Computed values

[r²SCAN+rVV10] Na2ZnSiSe3S (P-4m2): shear elastic modulus = 17 GPa, E = 45 GPa
[DFT (r2SCAN)] Cu9Al7Te16 (P-4): shear elastic modulus = 23 GPa, E = 61 GPa
[r²SCAN+rVV10] K3GeTe3 (C2/c): shear elastic modulus = 10 GPa, E = 24 GPa
[DFT (r2SCAN)] CsInW2O8 (P-3m1, no. 164): shear elastic modulus = 18 GPa, E = 44 GPa